- K5AgAs2 (P6_3/mmc, no. 194): r²SCAN+rVV10 net magnetic moment μ 0.00 μ_B/atom
- Fe3TiO6 (P1, no. 1): r²SCAN+U net magnetic moment μ 0.90 μ_B/atom